According to r2SCAN meta-GGA, AgGaSiS4 (#82) has a bulk modulus K of 44 GPa.